| compound | system | functional | Wiberg bond index of the Ge–O bond to the leaving group | IAO-derived charge of the germanium center [e] | net atomic charge of the leaving O from IAO population analysis [e] |
|---|---|---|---|---|---|
| fifth intermediate in the aqueous cleavage of the Ge-O bond of GeF3-OSi(OH)3 (a cluster model of a silicate of Ge) by OH⁻ | 3 further explicit waters, etchant at 1 mol/L, associative path; at this point: adduct | ωB97M-V/SMD//B3LYP-D4 | 0.30 | 1.80 | -0.85 |